Calculated properties

## Mg4Rh2Ag3 (P-3m1, #164)
r2SCAN+rVV10 results
remark: doubtful: it includes the strain energy of another functional's geometry
heat of formation: -0.28 eV/atom